Calculated properties

Formula, Space group, Case, Functional, Remark, Result
ScZrMo4, F-43m, -, HSE06 hybrid DFT, -, lowest optical phonon at the zone centre (negative if imaginary) 179.7 cm⁻¹
rhombohedral BiO6SbZn2, R-3, -, DFT-LDA, -, lowest optical phonon at the zone centre (negative if imaginary) 45.56 cm⁻¹
rock-salt titanium(IV) carbide, Fm-3m, "ε = +1.5% along [001], all other strain components zero", GFN1-xTB (tight binding), -, lowest optical phonon at the zone centre (negative if imaginary) 334.5 cm⁻¹
Pt3SSe2Te3, P3m1, +2% uniaxial strain along [1-100], r2SCAN+D3(BJ), -, lowest optical phonon at the zone centre (negative if imaginary) 28.71 cm⁻¹
tetragonal titanium monoaluminide, P4/mmm, in the unit cell of MnAl, MACE-MPA-0 (machine-learned potential), -, lowest optical phonon at the zone centre (negative if imaginary) 404.2 cm⁻¹
monoclinic AgGaO8Se2, C2/m, -, DFT (PBEsol), -, lowest optical phonon at the zone centre (negative if imaginary) 38.29 cm⁻¹
BeSe, P-3m1, -, r2SCAN+D3(BJ), -, lowest optical phonon at the zone centre (negative if imaginary) 96.00 cm⁻¹; mean lattice thermal conductivity at 300 K 40.19 W/(m K); lattice thermal conductivity across the c axis at 300 K 59.07 W/(m K); lattice thermal conductivity along the c axis at 300 K 2.431 W/(m K); mean lattice thermal conductivity at 300 K with a single isotope of each element 46.88 W/(m K)
rhombohedral Se6Sn2Zr, R-3, -, HSE06+D3(BJ), -, lowest optical phonon at the zone centre (negative if imaginary) 14.61 cm⁻¹
tetragonal iron disilicide, P4/mmm, -2% strain applied along the [001] axis, DFT-LDA, -, lowest optical phonon at the zone centre (negative if imaginary) 235.6 cm⁻¹
monoclinic AlAsB5P5, Pm, -1% strain applied along the [010] axis, r2SCAN meta-GGA, -, lowest optical phonon at the zone centre (negative if imaginary) 68.07 cm⁻¹
orthorhombic AsMgPSn, I2_12_12_1, in the unit cell of MgGeAsP, DFT (PBEsol), -, lowest optical phonon at the zone centre (negative if imaginary) 30.68 cm⁻¹
Ni3In, P63/mmc, +4.5% biaxial strain in the (11-20) plane, r2SCAN meta-GGA, -, lowest optical phonon at the zone centre (negative if imaginary) 77.65 cm⁻¹
Y2AlGaN4, C2/m, -, r2SCAN meta-GGA, -, lowest optical phonon at the zone centre (negative if imaginary) 101.0 cm⁻¹; mean electronic relative permittivity 7.551; long-wavelength refractive index (mean over directions) 2.748
trigonal Ba2CdO3, P-3m1, -, DFT-LDA, -, lowest optical phonon at the zone centre (negative if imaginary) 67.60 cm⁻¹
CdNb2O6, C2/m, -, CHGNet 0.3.0 (machine-learned potential), -, lowest optical phonon at the zone centre (negative if imaginary) 71.75 cm⁻¹
rhombohedral lithium azide, R-3m, -, PET-OMAD-S (machine-learned potential), -, lowest optical phonon at the zone centre (negative if imaginary) 107.7 cm⁻¹
monoclinic ordered In0.4Sc0.6N, C2/m, in the unit cell of Y2Sc3N5, r2SCAN meta-GGA, -, lowest optical phonon at the zone centre (negative if imaginary) 111.5 cm⁻¹
orthorhombic bismuth sulphide, -, shear strain of +3.6% between the [010] and [100] directions, HSE06+D3, -, lowest optical phonon at the zone centre (negative if imaginary) 15.30 cm⁻¹
WAu, Cmme, on the lattice of NbAu, HSE06 hybrid DFT, -, lowest optical phonon at the zone centre (negative if imaginary) -81.39 cm⁻¹
cubic spinel zinc gallium oxide, -, -, SevenNet-0+D3(BJ) (machine-learned potential), -, lowest optical phonon at the zone centre (negative if imaginary) 114.8 cm⁻¹
rhombohedral ClInS, R3m, -, r2SCAN+D3(BJ), -, lowest optical phonon at the zone centre (negative if imaginary) 34.28 cm⁻¹
tetragonal Cu4S4Zr, I-42m, "+1.6% equibiaxial strain in (110), other strain components zero", r2SCAN meta-GGA, -, lowest optical phonon at the zone centre (negative if imaginary) 53.72 cm⁻¹; mean electronic relative permittivity 7.894; long-wavelength refractive index (mean over directions) 2.810
RuPt, P4/mmm, -, HSEsol, -, lowest optical phonon at the zone centre (negative if imaginary) 168.9 cm⁻¹
orthorhombic N4Nb2TaV, Pmm2, -, DFT (PBEsol), -, lowest optical phonon at the zone centre (negative if imaginary) 196.7 cm⁻¹
tetragonal zinc aluminum selenide, I-42m, "(110) biaxial strain, ε = -2%", DFT (PBEsol), -, lowest optical phonon at the zone centre (negative if imaginary) 84.03 cm⁻¹
trigonal ordered Cd0.625Hg0.375S, P3m1, -, DFT (PBEsol), -, lowest optical phonon at the zone centre (negative if imaginary) 16.18 cm⁻¹
rhombohedral Al2AsIn3Sb4, R3m, P = 1.5 GPa, r2SCAN meta-GGA, -, lowest optical phonon at the zone centre (negative if imaginary) 27.70 cm⁻¹
rhombohedral AgLaLu4S8, R3m, -, r2SCAN meta-GGA, -, lowest optical phonon at the zone centre (negative if imaginary) 43.76 cm⁻¹
rhombohedral Cd5SSe3Te, R3m, -, r2SCAN meta-GGA, -, lowest optical phonon at the zone centre (negative if imaginary) 22.01 cm⁻¹; mean lattice thermal conductivity at 300 K 4.599 W/(m K); lattice thermal conductivity across the c axis at 300 K 4.800 W/(m K); mean lattice thermal conductivity at 300 K with a single isotope of each element 4.668 W/(m K)
Cs2TlGaSe6, Cm, -, DFT (PBEsol), "doubtful: differences from other cells or methods may come from unequal k-meshes, smearings or other settings", lowest optical phonon at the zone centre (negative if imaginary) 29.08 cm⁻¹
trigonal silicon(IV) selenide, P-3m1, in the unit cell of SiS2, vdW-DF3-opt2, -, lowest optical phonon at the zone centre (negative if imaginary) 140.9 cm⁻¹
ZrSnPtS6, P3m1, +2.25% shear strain between [1-100] and [0001], r2SCAN+D3(BJ), -, lowest optical phonon at the zone centre (negative if imaginary) 21.04 cm⁻¹